Computed values

At the PBEsol level, AlB2InO6 (R-3) shows a density of 4.704 g/cm³, a mean distance to the nearest neighbour of 1.515 Å, a lattice constant a of 4.661 Å, a lattice constant c of 14.60 Å, a mean distance from In to its 6 nearest neighbours of 2.181 Å and a mean distance from Al to its 6 nearest neighbours of 1.921 Å.